Simulation summary

Compound & Space group & Functional & Energy of formation [eV per atom] \\
\hline
Pd$_{4}$Au & #87 & DFT (r2SCAN) & -0.04 \\
Zn$_{2}$InPN$_{4}$ & #31 & hybrid DFT (HSE06) & -0.36 \\
Zr$_{4}$InN & #10 & DFT (r2SCAN) & -0.80 \\
BaLa$_{4}$Ti$_{4}$O$_{15}$ & #158 & HSEsol & -3.54 \\